First-principles data

## hydroxylated m-HfO2(-111) with 2.3 terminal and 2.3 bridging OH per nm², reaction O-H* + SiI4 → O-SiI3* + HI (first ligand exchange), A_cell = 1.31 nm²
r²SCAN+rVV10 results
remark: the reference surface relaxed to a lower form; the surface rearranged as it relaxed
final-state Si–O bond length (new bond): 1.58 Å

## initially adsorbate-free Al(110) slab with Br added at an areal density of 8.9 nm⁻², recoil ejection of AlBr2 from the surface, 2.983 eV kick of the AlBr2 group as a whole away from the surface along its normal, attached through 2 Al-Br bonds, Al 1.16 Å below the topmost atom, 0.90 nm² cell at 0 K, one trajectory, fragment = kicked atoms with any co-departing ligands, minus dropped ones
r²SCAN molecular dynamics results
vertical rise of the escaping fragment at 31.23 fs: 0.53 Å
vertical rise of the escaping fragment at 66.3 fs: 1.00 Å
vertical rise of the escaping fragment at 128.63 fs: 1.51 Å